C₁₈H₂₀CuN₄O₆ in P1̄, #2 by r2SCAN+rVV10 => V_zz(Cu) -5.70 ×10²¹ V/m², quadrupole asymmetry parameter for copper 0.28, unsigned quadrupole coupling constant (QCC) of Cu 30.3 MHz, highest pure quadrupole resonance frequency of copper 15.3 MHz
Hf4Mo2Ga3C3 in C2/c by r2SCAN meta-GGA => Hf 5d projected DOS at the Fermi level (states/eV per Hf atom) 0.34, Mo 4d projected DOS at the Fermi level (states/eV per Mo atom) 0.59, Ga 4s projected DOS at the Fermi level (states/eV per Ga atom) 0.012, Ga 4p projected DOS at the Fermi level (states/eV per Ga atom) 0.13, C 2p projected DOS at the Fermi level (states/eV per C atom) 0.065
CaPd6Cu6 in Immm by r2SCAN meta-GGA => volume per atom 14 Å³/atom
B2 Ir2 Ni1 Y1 in Cmmm, #65 by r2SCAN meta-GGA => volume per atom 13 Å³/atom
F6 Os1 Sr1 in P1̄, #2 by r2SCAN meta-GGA => absolute value of the spin moment μ_S at the Os site (SOC included) 0.94 Bohr magnetons
La1 Mg1 Sc2 in Immm, #71 by r2SCAN meta-GGA => ⟨q_Bader⟩(La) 0.32 e, ⟨q_Bader⟩(Sc) 0.19 e, ⟨q_Bader⟩(Mg) -0.70 e
Bi2 Ca1 Sr2 in P3̄m1, #164 by HSE06 hybrid DFT => calculated direct band gap 0.52 eV, calculated band gap with SOC 0.31 eV, calculated direct band gap with SOC 0.31 eV
RhP in Pnma by r2SCAN meta-GGA => imaginary part of the interband dielectric function at 3 eV 17, imaginary part of the interband dielectric function at 5 eV 12